1. MnNbTe2 [Cmce]: r2SCAN+rVV10 maximum spin moment within an atomic sphere 3.46 μ_B, energy difference E_non-AM − E_AM between the most stable non-altermagnetic and altermagnetic orders -155 meV per magnetic atom